Formula; Symmetry; Method; Result
BiK2ScSe4; P2/m; r2SCAN+rVV10; "electron mass parallel to the b-axis 0.42 m0; me* (2° from [101]) 1.5 m0; me* (7° from [10−1]) 18 m0"
Ca2O6RuY; P21/c; r2SCAN meta-GGA; "electron effective mass along a direction 9° from the reciprocal axis c* 0.82 m0; electron mass parallel to the b-axis 1.4 m0; effective mass of electrons at an angle of 9° to the crystallographic a axis 1.6 m0"
TlSrIO6; P-31c; r2SCAN meta-GGA; "me* in the ab plane 0.40 m0; electron effective mass along [001] 0.60 m0"
AuBr2ClRb; I4/mmm; r2SCAN+rVV10; me* in the ab plane 0.090 m0
CuNSr; Pnma; r2SCAN meta-GGA; "electron mass parallel to the b-axis 0.20 m0; electron effective mass along the a axis 0.35 m0; electron effective mass along [001] 0.44 m0"
C10H4N2S4; P21/c; r2SCAN+rVV10; "effective mass of conduction electrons along a direction inclined 9° to the reciprocal lattice vector a* 4.2 m0; electron mass parallel to the b-axis 4.2 m0; electron effective mass at 9° from the c axis 22 m0"
bismuth cobaltite; Pnma; r2SCAN+U; "electron effective mass along the a axis 4.3 m0; electron mass parallel to the b-axis 8.4 m0; electron effective mass along [001] 14 m0"
As2Cl4F6; P4/n; r2SCAN+rVV10; "me* in the ab plane 2.3 m0; electron effective mass along [001] 43 m0"
lutetium thiophosphate; P-1; r2SCAN+rVV10; "me* (19° from [110]) 0.59 m0; me* (20° from [1−10]) 0.72 m0; electron effective mass at 18° from the c axis 3.1 m0"
EuO6PaSr2; C2/m; r2SCAN meta-GGA; "me* (14° from [10−1]) 8.0 m0; electron mass parallel to the b-axis 12 m0; me* (21° from [101]) 27 m0"
DyF7Pt; P21/c; r2SCAN meta-GGA; "electron effective mass along a direction 13° from the reciprocal axis c* 3.0 m0; effective mass of electrons at an angle of 13° to the crystallographic a axis 9.2 m0; electron mass parallel to the b-axis 12 m0"
GeO6SiSn; P312; r2SCAN meta-GGA; "me* in the ab plane 0.30 m0; electron effective mass along [001] 0.28 m0"
Rb2Pb(SeO3)2; R-3m; r2SCAN meta-GGA; "me* in the ab plane 0.40 m0; electron effective mass along [001] 0.71 m0"
Li2AcPuO6; R-3; r2SCAN meta-GGA; "me* in the ab plane 12 m0; electron effective mass along [001] 29 m0"
Na6O6RbSb; R-3m; r2SCAN meta-GGA; "me* in the ab plane 0.35 m0; electron effective mass along [001] 0.39 m0"
HfZrSeS5; Pm; r2SCAN+rVV10; "effective mass of electrons at an angle of 2° to the crystallographic a axis 0.32 m0; electron mass parallel to the b-axis 0.50 m0; electron effective mass along a direction 2° from the reciprocal axis c* 4.4 m0"